{"formula": "Ba3Ga4Pb2 intermetallic", "sg": "C2/m", "xc": "SevenNet-l3i5 (machine-learned potential)", "B0 [GPa]": 30}